Simulation summary

| Formula | Space group | Theory | Cell volume per atom [Å³/atom] |
|---|---|---|---|
| B2S2Te | I41md | PBE | 17.1 |